C11H10Cl2CuIN2S2(1-10) (space group P-1, No. 2), top layer H, then HI, from the bulk band edges / HSE / electron affinity: 2.3 eV